DFT results

* orthorhombic Al3Ti2Hf2 (space group #65), neutral antisite aluminum on the hafnium sublattice, 28-atom cell: vdW-DF-cx density of states within about 0.4 eV of the Fermi level 0.654 states/eV per atom
* hexagonal NbB2, aluminum on the boron site, 2.78% Al: HSE06 density of states within about 0.4 eV of the Fermi level 0.286 states/eV per atom
* tetragonal In2Ru2LaB (space group #123), phosphorus on the boron site, 1 in 4: r2SCAN density of states within about 0.4 eV of the Fermi level 0.444 states/eV per atom
* rhombohedral MoV3Ta2 (space group #166), chromium on the vanadium site, 1 in 12: r2SCAN+rVV10 (remark: doubtful: the average over energy may be far from the value at the Fermi level itself, and can even change the other way) density of states within about 0.4 eV of the Fermi level 0.536 states/eV per atom
* tetragonal Zn4Au3RhLa2 (space group #115), neutral antisite lanthanum on the gold sublattice (4-fold site), 30-atom cell: BEEF-vdW density of states within about 0.4 eV of the Fermi level 0.633 states/eV per atom
* orthorhombic Al4Ga3CuBa2 (space group #21): HSEsol density of states within about 0.4 eV of the Fermi level 0.290 states/eV per atom
* tetragonal TiZr2C3 (space group #139): LDA density of states within about 0.4 eV of the Fermi level 0.163 states/eV per atom
* monoclinic V2UO6 (space group #12): r2SCAN (remark: doubtful) density of states within about 0.4 eV of the Fermi level 0.614 states/eV per atom, spin polarisation near the Fermi level 99.98 %
* orthorhombic Cu3FeHf4 (space group #47), palladium on the copper site (next to 4 Cu, 2 Fe and 8 Hf), 1 in 12: r2SCAN (remark: doubtful: the cells may differ in a second way, such as a distortion that only some of them made, so their differences needn't come from the stated change) density of states within about 0.4 eV of the Fermi level 0.714 states/eV per atom
* cubic Cu3Pt (space group #221), lead on the copper site, 1 in 24: HSE06 density of states within about 0.4 eV of the Fermi level 0.186 states/eV per atom
* tetragonal Al4ScY5 (space group #123), neutral antisite yttrium on the aluminum sublattice (site 2 of 2), 40-atom cell: HSE06 density of states within about 0.4 eV of the Fermi level 0.541 states/eV per atom
* rhombohedral Ni3Sr (space group #166): PBEsol density of states within about 0.4 eV of the Fermi level 1.148 states/eV per atom, spin polarisation near the Fermi level -28.73 %, largest spin moment on one atom 0.358 μB
* monoclinic CoFe5 (space group #10): HSE06 density of states within about 0.4 eV of the Fermi level 0.364 states/eV per atom, spin polarisation near the Fermi level -42.21 %, largest spin moment on one atom 3.256 μB
* orthorhombic Mn2Ge (space group #69): r2SCAN (remark: doubtful: the average over energy may be far from the value at the Fermi level itself, and can even change the other way) density of states within about 0.4 eV of the Fermi level 0.652 states/eV per atom
* rhombohedral Al2PtCa (space group #160): PBEsol density of states within about 0.4 eV of the Fermi level 0.412 states/eV per atom
* cubic AlSr3O (space group #221), chlorine on the oxygen site, 1 in 8: TASK density of states within about 0.4 eV of the Fermi level 0.561 states/eV per atom
* orthorhombic BiNbTi6 (space group #38): r2SCAN+SOC density of states within about 0.4 eV of the Fermi level 1.125 states/eV per atom
* tetragonal AuPt8 (space group #139), neutral vacancy on the platinum sublattice (next to 2 Au and 10 Pt), 27-atom cell: r2SCAN density of states within about 0.4 eV of the Fermi level 1.348 states/eV per atom
* rhombohedral Ta8Ge5 (space group #166), aluminum on the germanium site (12-fold site), 1 in 10: r2SCAN density of states within about 0.4 eV of the Fermi level 0.542 states/eV per atom
* orthorhombic AgAu3 (space group #65), neutral silver interstitial, 32-atom cell: PBEsol density of states within about 0.4 eV of the Fermi level 0.265 states/eV per atom
* tetragonal Zn2Ni6C (space group #123): HSEsol density of states within about 0.4 eV of the Fermi level 0.242 states/eV per atom
* orthorhombic IrSc3O7 (space group #20): r2SCAN (remark: not the ground state) density of states within about 0.4 eV of the Fermi level 0.172 states/eV per atom, spin polarisation near the Fermi level -49.39 %, largest spin moment on one atom 0.978 μB
* orthorhombic Nb5Si3 (space group #69): rMS-RPBEl density of states within about 0.4 eV of the Fermi level 0.404 states/eV per atom
* triclinic W2Ta2S7Te (space group #1), neutral vacancy on the tungsten sublattice (5-fold site), 24-atom cell: LDA density of states within about 0.4 eV of the Fermi level 0.387 states/eV per atom
* SrMo2Si2C (space group P4/mmm): HSE03 density of states within about 0.4 eV of the Fermi level 0.314 states/eV per atom
* hexagonal Al3PtCa2 (space group #194), neutral antisite aluminum on the platinum sublattice, 36-atom cell: MS-PBEl density of states within about 0.4 eV of the Fermi level 0.330 states/eV per atom
* Sn3Ge3Si2 (space group Pm): r2SCAN+SOC density of states within about 0.4 eV of the Fermi level 0.043 states/eV per atom
* In4HgTe3 (space group P2/c): HSE06 density of states within about 0.4 eV of the Fermi level 0.322 states/eV per atom
* rhombohedral TiNb2Hf2C5 (space group #160): r2SCAN+rVV10 density of states within about 0.4 eV of the Fermi level 0.270 states/eV per atom
* Ti2AlC MAX phase (space group P63/mmc): r2SCAN+D3(BJ)-ATM density of states within about 0.4 eV of the Fermi level 0.364 states/eV per atom
* orthorhombic Ga3InZn4Ca2 (space group #21), lithium on the zinc site (site 1 of 3), 1 in 12: HSE06 density of states within about 0.4 eV of the Fermi level 0.316 states/eV per atom
* rhombohedral ScY3La3Se8 (space group #166), neutral vacancy on the yttrium sublattice, 30-atom cell: AM05 density of states within about 0.4 eV of the Fermi level 0.429 states/eV per atom